Calculated properties

WSn11Sr4O16 (P1) / DFT-HSE06 / theoretical energy gap: 1.2 eV
NiSc3Si2 (Pnma) / DFT-r2SCAN / energy cost of the most favourable interchange of two atoms of different species: 1.35 eV
Ge3As2P (C2/m) / DFT-HSE06 / theoretical smallest direct band-gap energy Eg,dir: 0.91 eV / theoretical band gap with SOC: 0.85 eV
InZn2Th2 (Cmmm) / DFT-r2SCAN / magnetization M: 0.0 μB/atom
Sr3Ga5 (P63/mmc), (10-14) surface / DFT-r2SCAN / surface energy per unit area: 0.7 J m⁻²
Ga5Ti2 (P4/mbm) / DFT-r2SCAN (remark: the magnetic order is undecided) / maximum local magnetic moment: 0.44 Bohr magnetons / magnetisation μ0M: 0.00 T / unsigned degree of spin polarisation at EF: 0.00 % / min(E_non-FM) − EFM: -2 meV per magnetic atom
Co5Fe5Mo2Y (P-1) / DFT-r2SCAN / density: 8.23 g cm⁻³ / energy relative to competing phases: 181 meV per atom / atomization energy per atom: 4.78 eV atom⁻¹ / total density of states (TDOS) at EF: 0.82 per eV per atom
Nb3Ba2KO9 (P-3m1) / DFT-r2SCAN / shear modulus G: 110 GPa / elastic modulus (E): 276 GPa
SnIn2ZnO6 (R3) / G₀W₀@r2SCAN (with r2SCAN's spin-orbit coupling added) / theoretical min. direct gap (G0W0, incl. SOC): 3.36 eV / lowest direct bandgap relative to the fundamental bandgap (one-shot GW with spin-orbit interaction): 0.05 eV
chalcopyrite copper gallium ditelluride, treated as non-magnetic / HSE06+D3 / theoretical energy gap: 1.6 eV [expt.: CuGaTe2 (chalcopyrite, I-42d): band gap = 1.24 eV (direct)]
InRu5Hf4 (P4/mmm), (1 0 5) surface / DFT-r2SCAN / surface energy per unit area: 2.5 J m⁻²
Ga2GeS (I-42d) / r2SCAN, without spin-orbit coupling, over all directions / electron effective mass m*: 0.09 m_e
SrCu2O3 (Cmmm) / r2SCAN+U / density: 5.50 g cm⁻³ / energy relative to competing phases: 10 meV per atom
Ho3TlTe2 (Immm) / RPBE / DFT-RPBE CO adsorption energy: -0.75 eV
InAsSe (Pnma) / QSGW / theoretical energy gap: 1.5 eV
Ca2SnO4 (Pbam), ion: O, by: vacancy, directions: 1 / HSE06 (on a learned potential's structures, which DFT didn't relax again where its forces were small, with any size correction from that potential's own relaxations, and in HSE06's lattice) (remark: here with no correction for the supercell's size) / V_O hopping barrier E_mig for the easiest percolating pathway at the HSE06 level: 0.90 eV
LuRh3B (Pm-3m), (111) surface / DFT-r2SCAN / WF: 4.7 eV
NbTa4C4 (I4/m) / DFT-r2SCAN / surface formation energy of the most favourable termination of the easiest face at the C-rich extreme: 1.96 J m⁻² / work function of the most stable termination of the lowest-energy surface in the C-rich limit: 3.66 eV
YNaS4 (P4/nbm) / DFT-HSE06 / theoretical energy gap: 1.9 eV
Cu2CdSnTeS3 (Cm) / DFT-HSE06 / theoretical smallest direct band-gap energy Eg,dir: 0.87 eV / theoretical band gap with SOC: 0.84 eV
TaAlB4 (P6/mmm) / DFT-PBEsol / V/N: 9 Å3/atom
Pt2GeBi3 (P2_1) / DFT-r2SCAN / V/N: 24 Å3/atom
CdTl4I6 (P4/mnc) / r2SCAN+rVV10 / formation energy: -0.7 eV atom⁻¹
AlSrGeH (P3m1) / DFT-r2SCAN / V/N: 19 Å3/atom